Within DFT (PBEsol), Co2 Pd7 (space group P-31m, No. 162) is found to have a calculated density of 11.53 g/cm^3, a mean NN distance of 2.631 Å, a lattice constant a of 4.682 Å, a c-axis lattice parameter of 6.548 Å and a ⟨d⟩ from the Pd site to its 12 NNs of 2.701 Å.

Al4 Ba1 Ca1 O8 (space group Pm, No. 6) (-1.5% equibiaxial strain in (100)) was studied in EV93, where its median optical transition energy equals 11.89 eV.